Simulation summary

DFT (r2SCAN) predicts that an O atom (bonded to 2 In and 1 Ga; 3.92 Å from the defect) at an O vacancy holding two H (charge +2; as one H on metal and a hydroxyl; the missing O was bonded to 2 In, 1 Ga and 1 Zn; nearest metals Ga at 2.0 Å, In at 2.2 Å, Zn at 2.5 Å, In at 2.5 Å and Zn at 3.2 Å) in amorphous-phase InGaZnO4 (remark: such values missed their lab check; a learned potential made the glass) has a ¹⁷O QCC (C_Q) of 4.04 MHz and an electric-field-gradient (EFG) asymmetry η of 0.72.
HSE06 on r2SCAN geometries predicts that an O atom (bonded to 1 In, 2 Ga and 1 Zn; 3.14 Å from the defect) at an O vacancy (charge +2; the missing O was bonded to 2 In and 1 Ga; nearest metals Ga at 2.4 Å, In at 2.6 Å, Ga at 3.2 Å, In at 3.3 Å and Zn at 3.4 Å) in amorphous In-Ga-Zn oxide (In:Ga:Zn = 3:1:2) (remark: such values missed their lab check; a learned potential made the glass) has a ¹⁷O QCC (C_Q) of -2.56 MHz.
HSE06 on r2SCAN geometries gives an O atom (bonded to 1 In, 1 Ga and 1 Zn at 1.84 to 2.11 Å) in amorphous In-Ga-Zn-O (In:Ga:Zn = 2:2:1) (quenched structure 8, no defects) (remark: such values missed their lab check; a learned potential made the glass) a ¹⁷O QCC (C_Q) of 4.89 MHz.
DFT (r2SCAN) predicts that an O atom (bonded to 2 In and 2 Zn; to 3 In and 1 Zn without the defect; 2.74 Å from the defect) at interstitial H (charge -1; as a hydroxyl; nearest metals Zn at 2.7 Å, In at 2.8 Å, In at 2.8 Å, In at 2.8 Å and Zn at 2.9 Å) in amorphous In-Ga-Zn-O (In:Ga:Zn = 5:1:3) (remark: such values missed their lab check; a learned potential made the glass; it may ionize in a larger cell; metals trap two of the electrons, and in HSE06 such forms are almost never as stable as charge +1; includes a lasting rearrangement of the glass; the sign means little, as η is near 1) has a ¹⁷O QCC (C_Q) of -1.74 MHz and an electric-field-gradient (EFG) asymmetry η of 0.99.
HSE06 on r2SCAN geometries predicts that an O atom (bonded to 2 Ga and 1 Zn; 2.66 Å from the defect) at an O vacancy (charge +2; the missing O was bonded to 3 Ga; nearest metals Ga at 2.4 Å, Ga at 2.5 Å, Ga at 2.6 Å, Ga at 2.8 Å and Zn at 3.0 Å) in Ga-Zn-O in the amorphous phase (Ga:Zn at. ratio 2:1) (remark: such values missed their lab check; a learned potential made the glass; includes a lasting rearrangement of the glass; the sign means little, as η is near 1) has a ¹⁷O QCC (C_Q) of -5.77 MHz.
DFT (r2SCAN) gives an O atom (bonded to 1 In, 1 Ga and 1 Zn; 2.93 Å from the defect) at interstitial H (charge -1; as a hydroxyl; nearest metals Zn at 2.1 Å, Zn at 2.3 Å, Ga at 2.3 Å, In at 2.7 Å and In at 3.0 Å) in amorphous In-Ga-Zn oxide (In:Ga:Zn = 2:1:1) (remark: such values missed their lab check; a learned potential made the glass; it may ionize in a larger cell; metals trap two of the electrons, and in HSE06 such forms are almost never as stable as charge +1) a ¹⁷O QCC (C_Q) of 5.08 MHz and an electric-field-gradient (EFG) asymmetry η of 0.18.
HSE06 on r2SCAN geometries gives an O atom (bonded to 3 In and 1 Zn; 2.80 Å from the defect) at an O vacancy (charge +2; the missing O was bonded to 3 In and 1 Zn; nearest metals In at 2.3 Å, In at 2.4 Å, In at 2.4 Å, Zn at 2.7 Å and Ga at 3.6 Å) in amorphous In-Ga-Zn-O (In:Ga:Zn = 4:1:1) (remark: such values missed their lab check; a learned potential made the glass; includes a lasting rearrangement of the glass) a ¹⁷O QCC (C_Q) of -4.05 MHz.
HSE06 on r2SCAN geometries predicts that an O atom (bonded to 3 In; 3.06 Å from the defect) at an O vacancy (charge 0; the missing O was bonded to 3 In; nearest metals In at 1.5 Å, In at 2.0 Å, In at 2.3 Å, In at 3.4 Å and In at 3.6 Å) in amorphous-phase In2O3 (remark: such values missed their lab check; a learned potential made the glass; it may ionize in a larger cell) has a ¹⁷O QCC (C_Q) of 6.22 MHz.
DFT (r2SCAN) gives an O atom (neighbours Ga at 1.83 Å (which has 4 O), Ga at 1.85 Å (4 O), Zn at 1.99 Å (4 O); 2.5 Å from the defect) at interstitial H (charge -1; as H on metal; nearest metals Zn at 1.6 Å, Zn at 1.9 Å, Ga at 2.2 Å, Ga at 3.0 Å and Ga at 3.1 Å) in Ga-Zn-O in the amorphous phase (Ga:Zn at. ratio 1:1) (remark: such values missed their lab check; a learned potential made the glass; usually not the lowest form at this charge) a ¹⁷O QCC (C_Q) of 5.35 MHz and an electric-field-gradient (EFG) asymmetry η of 0.58.
DFT (r2SCAN) gives an O atom (bonded to 2 In and 1 Ga at 1.87 to 2.09 Å) in In-Ga-O in the amorphous phase (In:Ga at. ratio 1:1) (quenched structure 3, no defects) (remark: such values missed their lab check; a learned potential made the glass) a ¹⁷O QCC (C_Q) of 3.12 MHz and an electric-field-gradient (EFG) asymmetry η of 0.37.
DFT (r2SCAN) gives an O atom (bonded to 1 In, 1 Ga and 1 Zn; 3.29 Å from the defect) at an O vacancy (charge 0; the missing O was bonded to 2 Ga and 1 Zn; nearest metals Ga at 1.5 Å, Ga at 1.8 Å, Ga at 3.2 Å, Zn at 3.3 Å and Zn at 3.4 Å) in amorphous In-Ga-Zn-O (In:Ga:Zn = 1:1:2) (remark: such values missed their lab check; a learned potential made the glass; includes a lasting rearrangement of the glass) a ¹⁷O QCC (C_Q) of 4.99 MHz and an electric-field-gradient (EFG) asymmetry η of 0.41.
DFT (r2SCAN) predicts that an O atom (bonded to 3 In; to 4 In without the defect; 2.74 Å from the defect) at an O vacancy (charge +2; the missing O was bonded to 3 In and 1 Zn; nearest metals In at 2.5 Å, In at 2.5 Å, In at 2.6 Å, Zn at 2.7 Å and In at 3.3 Å) in amorphous In-Ga-Zn oxide (In:Ga:Zn = 10:1:1) (remark: such values missed their lab check; a learned potential made the glass) has a ¹⁷O QCC (C_Q) of 2.73 MHz and an electric-field-gradient (EFG) asymmetry η of 0.18.
LAK on r2SCAN geometries predicts that an O atom (bonded to 3 In and 1 Zn; 2.97 Å from the defect) at an O vacancy holding one H (charge -1; as H on metal; the missing O was bonded to 1 In, 1 Ga and 1 Zn; nearest metals Ga at 1.4 Å, In at 1.8 Å, Zn at 2.2 Å, In at 3.2 Å and Zn at 3.3 Å) in amorphous In-Ga-Zn-O (In:Ga:Zn = 4:2:3) (remark: such values missed their lab check; a learned potential made the glass; it may ionize in a larger cell; metals trap two of the electrons, and in HSE06 such forms are almost never as stable as charge +1) has a ¹⁷O QCC (C_Q) of 1.48 MHz.
DFT (r2SCAN) predicts that an O atom (bonded to 3 Ga; 3.12 Å from the defect) at interstitial H (charge -1; as a hydroxyl; nearest metals Ga at 2.4 Å, Zn at 2.7 Å, Ga at 2.9 Å, In at 3.1 Å and In at 3.2 Å) in amorphous In-Ga-Zn oxide (In:Ga:Zn = 1:3:2) (remark: such values missed their lab check; a learned potential made the glass; metals trap two of the electrons, and in HSE06 such forms are almost never as stable as charge +1; includes a lasting rearrangement of the glass) has a ¹⁷O QCC (C_Q) of 6.25 MHz and an electric-field-gradient (EFG) asymmetry η of 0.16.
DFT (r2SCAN) predicts that an O atom (bonded to 2 Ga and 1 Zn; 2.51 Å from the defect) at an O vacancy (charge +2; the missing O was bonded to 1 Ga and 3 Zn; nearest metals Zn at 2.0 Å, Zn at 2.5 Å, Zn at 2.7 Å, Ga at 2.8 Å and Ga at 3.1 Å) in amorphous In-Ga-Zn-O (In:Ga:Zn = 1:3:6) (remark: such values missed their lab check; a learned potential made the glass; includes a lasting rearrangement of the glass) has a ¹⁷O QCC (C_Q) of 5.95 MHz and an electric-field-gradient (EFG) asymmetry η of 0.20.
HSE06 on r2SCAN geometries predicts that an O atom (bonded to 2 In and 1 Zn; 3.22 Å from the defect) at an O vacancy (charge +2; the missing O was bonded to 3 In and 1 Zn; nearest metals Zn at 1.9 Å, In at 2.1 Å, In at 2.4 Å, In at 2.9 Å and In at 3.3 Å) in In-Zn-O in the amorphous phase (In:Zn at. ratio 2:1) (remark: such values missed their lab check; a learned potential made the glass; includes a lasting rearrangement of the glass) has a ¹⁷O QCC (C_Q) of 1.95 MHz.
HSE06 on r2SCAN geometries predicts that an O atom (bonded to 1 In and 3 Zn; 3.94 Å from the defect) at interstitial H (charge -1; as a hydroxyl; nearest metals Zn at 2.3 Å, Zn at 2.4 Å, Zn at 2.5 Å, In at 2.5 Å and Zn at 2.7 Å) in amorphous In-Ga-Zn oxide (In:Ga:Zn = 2:1:3) (remark: such values missed their lab check; a learned potential made the glass; it may ionize in a larger cell; metals trap two of the electrons, and in HSE06 such forms are almost never as stable as charge +1; includes a lasting rearrangement of the glass) has a ¹⁷O QCC (C_Q) of 2.64 MHz.
HSE06 on r2SCAN geometries predicts that an O atom (bonded to 3 In; 3.10 Å from the defect) at an O vacancy holding two H (charge +2; as one H on metal and a hydroxyl; the missing O was bonded to 2 In and 2 Ga; nearest metals Ga at 2.0 Å, In at 2.2 Å, Ga at 2.2 Å, In at 2.7 Å and Ga at 3.4 Å) in In-Ga-O in the amorphous phase (In:Ga at. ratio 3:1) (remark: such values missed their lab check; a learned potential made the glass) has a ¹⁷O QCC (C_Q) of -3.46 MHz.
LAK on r2SCAN geometries gives an O atom (bonded to 3 Ga; 3.47 Å from the defect) at an O vacancy holding one H (charge +1; as H on metal; the missing O was bonded to 1 In and 2 Ga; nearest metals Ga at 1.9 Å, In at 2.5 Å, Ga at 2.9 Å, Ga at 2.9 Å and Ga at 3.3 Å) in amorphous In-Ga-Zn-O (In:Ga:Zn = 1:4:1) (remark: such values missed their lab check; a learned potential made the glass) a ¹⁷O QCC (C_Q) of 4.64 MHz.
LAK on r2SCAN geometries gives an O atom (bonded to 2 In, 1 Ga and 1 Zn; 3.20 Å from the defect) at an O vacancy (charge +2; the missing O was bonded to 2 In and 2 Zn; nearest metals Zn at 2.2 Å, Zn at 2.7 Å, In at 2.9 Å, Ga at 3.1 Å and Ga at 3.1 Å) in amorphous In-Ga-Zn oxide (In:Ga:Zn = 3:1:1) (remark: such values missed their lab check; a learned potential made the glass) a ¹⁷O QCC (C_Q) of 2.74 MHz.
LAK on r2SCAN geometries predicts that an O atom (bonded to 3 In and 1 Ga; 2.87 Å from the defect) at interstitial H (charge -1; as H on metal; nearest metals In at 1.8 Å, Ga at 1.9 Å, Ga at 3.2 Å, In at 3.3 Å and Ga at 3.7 Å) in amorphous In-Ga oxide (In:Ga = 1:2) (remark: such values missed their lab check; a learned potential made the glass; usually not the lowest form at this charge) has a ¹⁷O QCC (C_Q) of -2.54 MHz.
HSE06 on r2SCAN geometries predicts that an O atom (bonded to 1 Ga and 3 Zn; to 1 Ga and 2 Zn without the defect; 2.95 Å from the defect) at an O vacancy (charge +2; the missing O was bonded to 2 Ga and 2 Zn; nearest metals Ga at 2.1 Å, Zn at 2.4 Å, Zn at 2.8 Å, Ga at 3.0 Å and Zn at 3.4 Å) in Ga-Zn-O in the amorphous phase (Ga:Zn at. ratio 1:2) (remark: such values missed their lab check; a learned potential made the glass; includes a lasting rearrangement of the glass) has a ¹⁷O QCC (C_Q) of -3.25 MHz.
DFT (r2SCAN) predicts that an O atom (bonded to 3 Ga at 1.84 to 2.07 Å) in Ga-Zn-O in the amorphous phase (Ga:Zn at. ratio 5:1) (quenched structure 2, no defects) (remark: such values missed their lab check; a learned potential made the glass) has a ¹⁷O QCC (C_Q) of 5.40 MHz and an electric-field-gradient (EFG) asymmetry η of 0.54.
LAK on r2SCAN geometries gives an O atom (bonded to 1 In and 2 Ga; 3.06 Å from the defect) at an O vacancy holding one H (charge +1; as H on metal; the missing O was bonded to 1 In, 2 Ga and 1 Zn; nearest metals Zn at 1.9 Å, In at 2.0 Å, Ga at 2.4 Å, Ga at 2.9 Å and Ga at 3.2 Å) in amorphous In-Ga-Zn-O (In:Ga:Zn = 1:2:1) (remark: such values missed their lab check; a learned potential made the glass; includes a lasting rearrangement of the glass) a ¹⁷O QCC (C_Q) of 5.37 MHz.
LAK on r2SCAN geometries predicts that an O atom (bonded to 1 In and 2 Zn at 1.94 to 2.03 Å) in In-Zn-O in the amorphous phase (In:Zn at. ratio 1:2) (quenched structure 1, no defects) (remark: such values missed their lab check; a learned potential made the glass) has a ¹⁷O QCC (C_Q) of 3.41 MHz.
LAK on r2SCAN geometries predicts that an O atom (bonded to 3 Ga; 2.70 Å from the defect) at interstitial H (charge -1; as H on metal; nearest metals Ga at 1.5 Å, Ga at 2.5 Å, In at 2.5 Å, Ga at 3.0 Å and Ga at 3.2 Å) in amorphous In-Ga oxide (In:Ga = 1:5) (remark: such values missed their lab check; a learned potential made the glass; usually not the lowest form at this charge; includes a lasting rearrangement of the glass) has a ¹⁷O QCC (C_Q) of 3.91 MHz.
LAK on r2SCAN geometries gives an O atom (bonded to 1 In and 3 Zn; to 1 In and 4 Zn without the defect; 3.10 Å from the defect) at an O vacancy (charge +2; the missing O was bonded to 3 In and 1 Zn; nearest metals Zn at 1.7 Å, In at 2.6 Å, In at 2.7 Å, In at 2.8 Å and Zn at 3.2 Å) in In-Zn-O in the amorphous phase (In:Zn at. ratio 1:3) (remark: such values missed their lab check; a learned potential made the glass; includes a lasting rearrangement of the glass) a ¹⁷O QCC (C_Q) of 1.23 MHz.
LAK on r2SCAN geometries predicts that an O atom (bonded to 1 In and 3 Zn; 2.82 Å from the defect) at an O vacancy holding one H (charge -1; as H on metal; the missing O was bonded to 1 In and 3 Zn; nearest metals Ga at 1.5 Å, In at 1.8 Å, Zn at 2.5 Å, Zn at 2.6 Å and Zn at 3.3 Å) in amorphous In-Ga-Zn oxide (In:Ga:Zn = 1:1:4) (remark: such values missed their lab check; a learned potential made the glass; metals trap two of the electrons, and in HSE06 such forms are almost never as stable as charge +1) has a ¹⁷O QCC (C_Q) of -1.82 MHz.